* clean Si(001) 2×1, reaction Si3H8(g) → Si3H7* + H* (dissociative adsorption) at the two atoms of one dimer (bare Si and bare Si), 2.36 nm² cell: r2SCAN+rVV10 d(Si–Si) at the TS (bond formed) 2.98 Å, d(H–Si) at the TS (bond formed) 1.63 Å, TS bond length of the Si–H bond that is cleaved 1.68 Å, lower limit of the transition-state imaginary frequency 118 cm^-1